Calculated properties

AgInTe2 [Amm2] by GGA-PBEsol => DOS near E_F (about ±0.4 eV) 0.202 states/eV per atom, E − E(I-42d ordering) 57.36 meV atom⁻¹
Pd3CoIr4Sr8 [R3m] by r²SCAN => DOS near E_F (about ±0.4 eV) 0.600 states/eV per atom, spin polarisation of the electronic states near the Fermi level -9.91 %, max. atomic spin moment m_s 1.840 μB
GaAl2N2As [P3m1] by LAK => DOS near E_F (about ±0.4 eV) 0.099 states/eV per atom
PbPu [Cmmm] by HSE => DOS near E_F (about ±0.4 eV) 0.714 states/eV per atom, spin polarisation of the electronic states near the Fermi level 48.63 %, max. atomic spin moment m_s 5.287 μB
Al4PtNi7 [Pm] by HISS => DOS near E_F (about ±0.4 eV) 0.326 states/eV per atom
Ta2IrNi8 [C2/m], -0.75% biaxial strain in the (001) plane by HSE => DOS near E_F (about ±0.4 eV) 0.580 states/eV per atom
Al3P2As [C2/m], ordered C2/m structure by HSE03 => DOS near E_F (about ±0.4 eV) 0.269 states/eV per atom
Ni2Se3S [C2/m], C2/m order with 29% unlike pairs by LDA => DOS near E_F (about ±0.4 eV) 0.493 states/eV per atom
Ti3O [R32], at 8 gigapascals by GGA-PBEsol => DOS near E_F (about ±0.4 eV) 0.687 states/eV per atom
MoReVNbB4 [Amm2] by vdW-DF-cx => DOS near E_F (about ±0.4 eV) 0.438 states/eV per atom
SnSi7C3Ge5 [R3m], [1-100]–[11-20] shear strain: +2.25% by GGA-PBEsol => DOS near E_F (about ±0.4 eV) 0.136 states/eV per atom, E_strain 1.140 meV atom⁻¹, shear stress τ 1.000 GPa
Pt6CoCr [P4mm], -2% (001) biaxial strain by GGA-PBEsol => DOS near E_F (about ±0.4 eV) 1.285 states/eV per atom, max. atomic spin moment m_s 2.579 μB, mean in-plane normal stress in the tension-positive convention -8.329 GPa
TiTa2HfO8 [P2/m], at 7.5 gigapascals by TASK => DOS near E_F (about ±0.4 eV) 0.230 states/eV per atom, spin polarisation of the electronic states near the Fermi level 95.05 %, max. atomic spin moment m_s 0.975 μB
AlMoVGe3 [Cm], constrained to the VMoSiGe3 lattice by r²SCAN => DOS near E_F (about ±0.4 eV) 0.460 states/eV per atom
Al6Fe6Cu3Mn [C2], -0.5% (010) biaxial strain by GGA-PBEsol => DOS near E_F (about ±0.4 eV) 0.976 states/eV per atom, spin polarisation of the electronic states near the Fermi level -2.89 %, max. atomic spin moment m_s 1.949 μB, E_strain 0.702 meV atom⁻¹, mean in-plane normal stress in the tension-positive convention -2.025 GPa
AlOsO4 [P21/c] by r²SCAN => DOS near E_F (about ±0.4 eV) 0.375 states/eV per atom, spin polarisation of the electronic states near the Fermi level -25.98 %, max. atomic spin moment m_s 0.802 μB
Mo15Ti [Pm-3m] by r2SCAN+SOC (remark: doubtful) => DOS near E_F (about ±0.4 eV) 0.499 states/eV per atom
Sn2InAg9 [P-6m2], -1.5% (0001) biaxial strain by rev-vdW-DF2 => DOS near E_F (about ±0.4 eV) 0.317 states/eV per atom
SnVW2S8 [Imm2] by rVV10 => DOS near E_F (about ±0.4 eV) 0.269 states/eV per atom, spin polarisation of the electronic states near the Fermi level 25.14 %, max. atomic spin moment m_s 1.030 μB
Sn9Si7 [P3m1], +1.5% biaxial strain in the (0001) plane by TASK => DOS near E_F (about ±0.4 eV) 0.090 states/eV per atom
Ni4TiZrHfAs3P [Pm], +2% (001) biaxial strain by r2SCAN-L (remark: doubtful: the average over energy may be far from the value at the Fermi level itself, and can even change the other way) => DOS near E_F (about ±0.4 eV) 0.415 states/eV per atom
ordered Hf0.25Ti0.75Se2 [C2/m], at 0.5 gigapascals by GGA-PBEsol => DOS near E_F (about ±0.4 eV) 0.301 states/eV per atom
InZnScY [P4/nmm] by GGA-PBEsol => DOS near E_F (about ±0.4 eV) 0.682 states/eV per atom, E − E(F-43m ordering) -11.66 meV atom⁻¹
cubic ReO3 [Pm-3m] by GGA-PBEsol => DOS near E_F (about ±0.4 eV) 0.223 states/eV per atom, G_VRH 130.8 GPa, VRH-averaged elastic modulus E 335.9 GPa, Poisson's ratio (Voigt–Reuss–Hill average) 0.284, longitudinal sound velocity v_l (polycrystalline) 7.717 km s⁻¹, speed of sound (shear waves, polycrystal) 4.241 km s⁻¹ [observed: shear modulus 125.76 GPa (cubic, 293 K, Hill average from single-crystal elastic constants, resonance), Poisson's ratio 0.235 (cubic, 293 K, Hill average from single-crystal elastic constants, resonance)]
Pt6MnLi5 [Immm], AFM, alternating (001) planes by r²SCAN => DOS near E_F (about ±0.4 eV) 0.407 states/eV per atom, max. atomic spin moment m_s 3.844 μB
SiSb2Te4 [R-3m], R-3m ordering, 20% unlike pairs by r²SCAN => DOS near E_F (about ±0.4 eV) 0.366 states/eV per atom
Sn5SSe5Te4 [P3m1], +2% biaxial strain in the (0001) plane by MN15-L => DOS near E_F (about ±0.4 eV) 0.176 states/eV per atom
CdMnHf2C [P4/mmm] by GAM (remark: doubtful: a missing or small moment may come from starting with too little spin, or none) => DOS near E_F (about ±0.4 eV) 0.579 states/eV per atom
Si5S6 [C2/m], -1.6% axial strain in the [100] direction by HSE => DOS near E_F (about ±0.4 eV) 0.233 states/eV per atom
Sn2Cr [I4/mcm] by GGA-PBEsol => DOS near E_F (about ±0.4 eV) 0.793 states/eV per atom
AgC2S2O6F6 [P-1] by SCAN+rVV10 => DOS near E_F (about ±0.4 eV) 0.136 states/eV per atom
Th3P4-type La3Te4, -1% axial strain in the [110] direction by r²SCAN => DOS near E_F (about ±0.4 eV) 0.778 states/eV per atom, E_strain 0.643 meV atom⁻¹, longitudinal stress in uniaxial tension (+) or compression (−) -0.664 GPa